First-principles data

crystal, system, method, remark, shortest bond length Ti-O [Å], longest bond length Ti-O [Å], bond length Ti-O (to the adsorbate) [Å]
"hydroxylated anatase TiO2(001), with 4.7 terminal OH per nm²", "surface Ti atom (bonded to 5 O, and to O of the adsorbate; 1.6 Å below the adsorbate-free surface's top heavy atom; one of 2 alike) beside reacted MeSO3H (split into CH3O3S (on Ti) and H (on O)), coverage 0.78 per nm²", r²SCAN+rVV10, the real surface's full reconstruction is left out; other products may be lower, 1.83, 1.98, 2.19